Computed values

crystal, case, theory, shortest nonbonded distance from adsorbate H to surface H [Å]
"HfCp2Me2 adsorbed on diamond(100)-(2×1), with one H on each dimer atom", "adsorbed without dissociation, 0.99/nm²", r2SCAN+rVV10, 2.15